Computed values

crystal, space group, method, CIELAB lightness L*, color coordinate a*, yellowness (b*), C*
In4Sn2Bi5, C2/m, r²SCAN+rVV10, 90, 0.00, 3, 3
Sc2IrPdIn4, Amm2, r2SCAN, 76, 3, 0.00, 3
HfTa4Nb, "P-3m1, no. 164", r2SCAN, 71, 22, 4, 22
Y2Zn2In, Cmmm, r2SCAN, 72, 2, -5, 5
Sc3CoAl5, "Amm2, no. 38", r2SCAN, 78, 0.00, 1, 1
CaIrGe, P21/c, r2SCAN, 72, 4, -1, 5
MgWFe4, "F-43m, no. 216", r2SCAN, 80, -2, -2, 3
LaPt2B2C, "I4/mmm, no. 139", r2SCAN, 71, 0.00, 5, 5
Sr7La, Fm-3m, r2SCAN, 83, -1, 2, 2
Y2CuIn3, "P3m1, no. 156", r2SCAN, 78, 2, 4, 4
La2YSn7, "Cmmm, no. 65", r2SCAN, 81, 2, -2, 2
Sr3Ag2Ge3, Cmcm, r2SCAN, 73, -3, 3, 4
LaRhIrGe2, "I-4m2, no. 119", r2SCAN, 73, 4, -1, 4
Pd2AuZn, "Fm-3m, no. 225", r2SCAN, 81, -1, 4, 4
TaNbNiPt, P4mm, r2SCAN, 80, -2, 0.00, 2
Cu6Zn8Al, "R-3, no. 148", r2SCAN, 86, -7, 15, 16
Mg2Ga2Al, "P4/mbm, no. 127", r2SCAN, 88, -8, -5, 9
Ca2Pd3Al, "R-3m, no. 166", r2SCAN, 84, -1, 17, 17
Ir2TiGe, "I4/mmm, no. 139", r2SCAN, 77, 1, -2, 3
Ni3RuSi4, "Pm, no. 6", r2SCAN, 75, -1, 4, 4
Zr3TaRu4, "R-3m, no. 166", r2SCAN, 76, 1, 0.00, 1
MgAg4Ga3, C2/m, r2SCAN, 91, 0.00, 0.00, 0.00
CuPtSbS2, Cmc21, r2SCAN, 70, 2, 3, 3
LaPt2In, R-3m, r2SCAN, 75, 2, 2, 3